Task: estimate the WC result for TaNbFe₂Co₂Ga₂ [P-4m2, tetragonal].
Answer: computed band gap 0.0 eV

Task: estimate the HSE06+D3 result for ZrS₂I₂ [P-1, triclinic].
Answer: computed band gap 2.1 eV